First-principles data

At the r2SCAN level, the recoil ejection of H from the surface of amorphous Si2N2O with 1.7 NH2, 3.4 OH and 3.4 NH per nm² (kick along the outward normal to the H atom, which has 1 H-N bond to the surface and is outermost, 1.18 nm² cell at 0 K) (remark: a learned potential made the glass) shows a d(H–N) for the bond to the surface before the kick of 1.01 Å, a q(H) of the kicked atom (Bader partitioning, before recoil) of 0.42 e and an average Bader charge on the bonded N neighbours prior to recoil of -1.63 e.
According to ωB97M-V//r²SCAN+rVV10, the etch step *Ga + *OH + HCl(g) + H2O(g) → *Ga-Cl + H2O(g) + H2O(g) (HCl turning OH into H2O, with H2O as the proton's relay) on GaN(0001) (0.75 ML OH + 0.25 ML H2O, occupying all Ga top sites) (1.05 nm^2 surface supercell) (remark: not checked against measurements; a barrierless path may exist; the polar slab has an unscreened field; the saddle may be that of another motion; the surface is metastable, as it has a lower form) has a barrier height above an intermediate of 0.54 eV, an energy of the transition state relative to the isolated reactants of -0.78 eV and a reverse barrier height referenced to an intermediate of 0.47 eV.
According to TASK on r²SCAN geometries, ZnSe (F-43m) with Ga on 3.12% of the Zn sites (6.9×10²⁰ cm⁻³) (periodic array of neutral dopants, at the undoped r2SCAN lattice, no spin-orbit coupling) (remark: not checked against measurements; its carriers are neither clearly free nor bound) has a ratio of doped to pristine conduction band velocity where EF would lie with one electron per dopant, corrected for the array's zone folding of 0.96, a retained spectral weight (unfolded conduction band, at the level for 1 electron/dopant) of 82 %, a gallium admixture in the conduction band at the level reached if each dopant gave one electron of 2.0 % and a wavefunction weight of the undoped conduction band on the replaced atom, at the nominal Fermi level for one electron per impurity atom of 1.5 %.
At the ωB97X-D3(BJ) level, vapor-phase NH3 addition to CrO2Cl2 producing Cr(NH2O)(OH)Cl2 shows a S(TS) − S(reactants) at 298 K and 1 bar, triplet path, step 2 of 2, reactants at infinite separation of -138.4 J/(mol K) and a zero-point term in the enthalpy of activation of step 2 of 2 on the triplet pathway, referenced to separated reactants of 2.6 kJ/mol.
According to LAK ΔSCF on r²SCAN geometries, an added O atom (bonded to 6 Ti at 2.17 to 2.21 Å; 4.2 Å into the electrode from the electrode's outer plane) at O on N's site (4.2 Å into the electrode from the electrode's outer plane) in a stack of TiN(001)–amorphous HfO2–TiN(001) junction (remark: atoms' shifts narrowly missed their lab check; one small model of the interface; the stack has a lower, rebuilt form; the shift's zero is unsure by a few tenths of an eV; includes this model's interface dipole) has an O 1s binding energy shift with respect to the average in defect-free amorphous HfO2 at 3–5.5 Å from the metal of -0.04 eV.
At the B3LYP-D4/C-PCM level, the second transition state in the aqueous cleavage of the Ge-Ge bond of GeH(GeH3)(OH)-GeH3 (a cluster model of germanium) by OH⁻ with N(CH3)4⁺ (3 further explicit waters, etchant at 1 mol/L, its parts already together, associative path; at this point: Ge-Ge breaks) (remark: the vibrations don't confirm a saddle) shows a Ge–Ge distance to the leaving group of 3.628 Å and an imaginary-mode frequency νi (magnitude) of 28 1/cm.
At the r2SCAN level, Na replacing Cd (Na_Cd) in sphalerite-type cadmium telluride (charge -1, atom: Cd with 4 Te at 2.79 to 2.86 Å, 4.7 Å from the defect) shows a ground-state q_Bader(Cd) of 0.60 e and a change in Cd Bader charge relative to the perfect crystal of -0.01 e.
According to RPBE//r²SCAN+rVV10, the etch step (*O)3Si(OCH3) + HF(g) + NH3(g) → (*O)3SiF + CH3OH(g) + NH3(g) (HF replacing OCH3, with NH3 as the proton's relay) on α-cristobalite SiO2(101) with 4.9 OCH3 per nm² (1.63 nm² cell) (remark: r2SCAN+rVV10 missed its lab check on barriers; the saddle covers only part of the step) has an E(TS) − E(adsorbed reactants) of 0.97 eV, an E(TS) − E(separated reactants) of 0.57 eV, a reverse barrier from the adsorbed products of 1.27 eV and an overall activation barrier including desorption (largest uphill energy difference from any state to a later one) of 0.97 eV.